| Crystal | Case | Theory | Remark | Result |
|---|---|---|---|---|
| wz-AlN with a cation-site Sc concentration of 27.1% | (0001) film at 0% biaxial strain, one quasi-random Al35Sc13N48 cell | PBEsol | the same calculation in r2SCAN+rVV10 missed its lab check | electromechanical coupling kt² 18.4 % |
| dissociative electron attachment to gas-phase CoF2(OH) producing CoF2⁻ and OH | - | CCSD(T)//ωB97X-D3(BJ) | not checked against measurements; spin-contaminated | thermochemical threshold energy at 0 K 0.35 eV |